Ir(C₂H₄) on the (111) surface of iridium precovered with 5.8 nitrogen atoms per nm², slab area 1.03 × 10⁻¹⁴ cm² per cell by RPBE//rev-vdW-DF2 (remark: the same calculation in rev-vdW-DF2 missed its lab check on clean surfaces) -> formation energy w.r.t. Ir(s) + CH₄(g) + H₂(g) 2.96 eV, ΔΔE_ads vs. clean surface (positive = weaker binding) 0.47 eV
cyclo[CH(O)CH2CH2CHCHCH2CH2CH] adsorbed on Rh(100) by rev-vdW-DF2 (remark: this method missed its lab check) -> ΔE_f (vs. H₂O(g), CH₄(g), H₂(g)) 6.40 eV